Simulation summary

Compound & Case & Method & Remark & Maximum O displacement from the ideal position [Å] \\
\hline
Ruddlesden-Popper Sr5Ti4O13 with 2 Sr replaced by Pb per 2 formula units & lowest arrangement found, stress-free, space group P-1 & r²SCAN+rVV10 & not checked against measurements & 0.37 \\
perovskite SrZrO3 with 1 Cd for Sr in 8 formula units & stress-free, space group Pm & r²SCAN+rVV10 & not checked against measurements & 0.64 \\